According to r2SCAN, Ca2Nb2O7 (Pna21) has a net magnetic moment of 0.00 μB/atom.
At the r2SCAN level, MnFeCoNiB4 (Pm, monoclinic) shows a net magnetic moment of 0.00 μB/atom.
At the r2SCANh level, Na2Ge3P3 (C2/m, monoclinic) shows a net magnetic moment of 0.00 μB/atom.
At the r2SCAN+rVV10 level, TlYSe4 (I4/mcm, tetragonal) shows a net magnetic moment of 0.00 μB/atom.